TaMn$_{3}$ (Fm$\bar{3}$m), double counting: fixed, bands: pbesol, kelvin: 600; PBEsol+DMFT at 600 K with a fixed double counting, paramagnetic; PM-state E$_{gap}$ (DMFT) 0.0 eV; largest dynamically screened local magnetic moment along a single axis in the paramagnetic phase (DMFT) 3.30 μ_B; largest instantaneous local magnetic moment along one axis from DMFT 3.54 μ_B
ErCoIn$_{5}$ (P4/mmm); r2SCAN+DMFT at 600 K with a fixed double counting, paramagnetic (remark: 4f levels left out; 4f moments left out); PM-state E$_{gap}$ (DMFT) 0.0 eV; mass enhancement m*/m from DFT+DMFT 1.17; Sommerfeld coefficient γ per formula unit from DMFT 6.1 mJ/(mol K²); DMFT local moment μ$_{loc}$ (instantaneous) 1.373 μ_B; local magnetic moment at long times in dynamical mean-field theory 0.12 μ_B